{"formula": "polar o-ZrO₂ co-doped on the cation sublattice with Ge (6.25%) and Ti (6.25%)", "case": "zero stress, one Zr₂₈Ge₂Ti₂O₆₄ special quasirandom structure (SQS)", "xc": "r2SCAN+rVV10", "remark": "the polar phase is strongly distorted", "O effective coordination number": 3.0, "mean bond length around O [Å]": 2.091}
{"formula": "diamond cubic Si", "sg": "Fd-3m", "case": "Se on Si's site next to Zn on Si's site, in its lowest form at each charge", "xc": "DD-r2SCAN", "relaxation volume at charge +1, Fermi level at the top of the valence band [Å³]": 6.7, "charge-state +1 relaxation volume, Fermi level pinned to the conduction band edge [Å³]": 4.0, "lower bound over defect orientations of the formation energy change per unit tensile biaxial strain in the (001) plane, charge +1, Fermi level at VBM [meV/%]": -85, "largest (most positive) strain derivative of the formation energy among defect orientations, (001) biaxial tension, charge state +1, Fermi level at the valence band maximum [meV/%]": -36, "minimum ∂E_form/∂ε over orientations, uniaxial tension along [110] with lateral relaxation, charge state +1, Fermi level at E_v [meV/%]": -57, "max. dE_f/dε over orientations (uniaxial stress ∥ [110], tensile ε > 0, q = +1, E_F = E_VBM) [meV/%]": 8}